Calculated properties

Ti substituting for Si at the asymmetric 82° grain boundary (-1 3 -2)/(-1 0 1) in C54 TiSi2, lowest arrangement found, 9.93 antisite atoms per nm², with a the shortest axis and c the longest / LAK + Landauer transport (remark: the same calculation in r2SCAN missed its lab check on pure metals' clean boundaries; includes any change in the boundary's own structure; a lower structure may exist; may depend on the cell's size) / ΔγGB (specific resistance change from the clean GB): 1.36 fΩ m²
indium gallium zinc oxide InGaZnO4 [P2/m], substitutional N on the O site complexed with substitutional Al on the Zn site, Ga and Zn ordered in rows, charge +1, spin 1/2, on the O site with 2 Ga and 2 Zn at a mean 2.03 Å, about Cs symmetry, nucleus: Al with 4 O at 1.79 to 2.22 Å and 1 N at 1.91 Å, part of the defect, 1.91 Å from the atom with the most spin / r2SCAN on HSE06 geometries / ²⁷Al quadrupolar coupling constant: 6.23 MHz / integrated spin magnetization in the atom's Voronoi volume: -0.007 electrons
diamond cubic Si [Fd-3m], C on Si's site next to interstitial H, charge -1, C3v symmetry, local vibrational mode: the highest of 4, mainly a stretch of C-H / HSE06 at r2SCAN's lattice (remark: rough, as the stretch pulls hard on its neighbours) / ω_harm (64-site cell, 1 k-point): 2390 cm^-1
gallium nitride GaN, native N interstitial complexed with the H interstitial, charge +1, spin 1/2, about C1 symmetry, nucleus: Ga with 4 N at 1.89 to 1.97 Å, 2.74 Å from the atom with the most spin / r2SCAN on HSE06 geometries (remark: the isotropic part lacks core polarization; in a test radical the isotropic part was over 25% off the all-electron value) / A_iso(⁶⁹Ga): 86.5 MHz / ⁶⁹Ga anisotropic hyperfine parameter b (A∥ = a + 2b): 16.0 MHz
Mo(110) with adsorbed CH3C(CH)(CH3)NH2 / rev-vdW-DF2 / minimum bond length from adsorbed-species carbon to surface molybdenum: 2.21 angstrom / minimum bond length from adsorbed-species hydrogen to surface molybdenum: 1.96 angstrom / minimum bond length from adsorbed-species nitrogen to surface molybdenum: 2.27 angstrom / d_C–H of the adsorbed species: 1.17 angstrom / C-C bond length of the adsorbed species: 1.54 angstrom / d_C–N of the adsorbed species: 1.52 angstrom
WCl2⁻ + NH2 channel of dissociative attachment to WCl2(NH2) in the gas phase / PBE0-D3(BJ)//ωB97X-D3(BJ) (remark: not checked against measurements; a ground state's spin is unsure) / 0 K thermochemical threshold energy: 2.45 eV
dissociation of BOC(CF3)(CHC(CF3)(O))* into hfac* and B* on Rh(111), hfac: hexafluoroacetylacetonate / optB88-vdW//rev-vdW-DF2 (remark: not checked against measurements) / reaction energy with each species adsorbed separately: 0.93 eV
unsupported (111) nanosheet comprising 4 cationic layers of orthorhombic Pca21-ZrO2, polar axis along c, 1×2 supercell, 1 O²⁻ transferred from the negative to the positive surface per 92 Å² / PBEsol on r2SCAN+rVV10 geometries (remark: not checked against measurements) / surface formation energy (mean of both faces): 1.22 J m-2 / ΔE vs. bulk monoclinic (P21/c): 488.9 meV per cation / bulk energy of the parent phase with respect to monoclinic P21/c bulk: 52.3 meV per cation / formation energy per surface charge pair, referenced to the bare film (negative values are favorable): -0.441 eV / vacuum level on the side the polarization points toward minus that on the opposite side: 0.21 eV
solid Zr(C16H34N2O2)(OiPr)2 (C16H34N2O2 has SMILES CN(CCN(C)CC([O-])C(C)(C)C)CC([O-])C(C)(C)C), molecular crystal, sp. gr. P-1, Z(primitive) = 2, assumed isotypic with the Ti analogue / PBE0-D4//rev-vdW-DF2 (remark: the same calculation in rev-vdW-DF2 missed its lab check on differences between like compounds) / electronic sublimation energy (no vibrational corrections): 109.4 kJ mol⁻¹ / latent heat of sublimation at 298 K, estimated by subtracting 2RT from the static energy: 104.4 kJ mol⁻¹ / D4 dispersion correction to the static sublimation energy: 132.4 kJ mol⁻¹
WO2Cl2 + Si2H6 → WO2(SiH3)Cl + SiH3Cl (silylation, gas phase) / PBE0-D3(BJ)//ωB97X-D3(BJ) (remark: not checked against measurements) / ΔH_rxn at 298 K: 31.9 kJ mol⁻¹
I substituting for Se in free-standing monolayer 1T-PtSe2 / rev-vdW-DF2 (remark: not checked against measurements) / neutral-defect formation energy with μ_I and μ_Se from solid I and solid Se: 1.05 eV
coherently strained Ru on Au(100), 2 ML / r2SCAN+rVV10 / work function: 4.65 eV / min. distance, first deposited layer to substrate gold atoms: 2.89 angstrom / QTAIM (Bader) charge per atom of the first layer: 0.18 e / absolute value of the Hirshfeld-projected spin moment per atom, top layer: 0.87 μ_B / d-band centre of the outermost atomic layer, referenced to the Fermi energy: -1.44 eV
indium gallium oxide (amorphous, 1 In per 1 Ga), In atom (bonded to 6 O at 2.07 to 2.41 Å), quenched, defect-free, sample ID 1 / r2SCAN with semicore states (remark: such values missed their lab check, which had only other elements; a learned potential made the glass; the sign means little, as η is near 1) / nuclear quadrupole interaction constant C_Q(¹¹⁵In): 195 MHz
gas-phase reaction TeEt2 + NH3 → TeEt(NH2) + C2H6 / transition-state theory on ωB97M-V//PBE0-D3(BJ) (remark: not checked against measurements; the barrier from the reactants' complex may be much higher) / log10 of the rate per molecule in s⁻¹ at a co-reactant partial pressure of 100 Pa and 200 °C: -29.4 / log10 of the rate per molecule in s⁻¹ at a co-reactant partial pressure of 100 Pa and 300 °C: -23.7 / log10 of the rate per molecule in s⁻¹ at a co-reactant partial pressure of 100 Pa and 400 °C: -19.7
t-HfO2 (space group P42/nmc) with 3.12% Ca on cation sites, 1.56% compensating V_O and 1.56% uncompensated V_O, each per O site, fully relaxed Hf31CaO62 supercell, one special quasi-random structure / HSE06 on r2SCAN+rVV10 geometries (remark: not checked against measurements; the tetragonal cell is distorted, and is tetragonal only on average) / HOMO energy relative to the polar Pca2_1 phase, anion-aligned: 0.60 eV / CBO with respect to the polar Pca21 phase, aligned at the anions: 0.46 eV
SiH4 on the α-Al2O3(1-102) facet, hydroxylated with 4.1 terminal and 4.1 bridging OH per nm², molecular adsorption, coverage 0.82 nm⁻² / r2SCAN+rVV10 / min. d(H–Al), adsorbate H to surface Al: 1.87 angstrom / largest Δr(Si–H) upon adsorption: 0.012 angstrom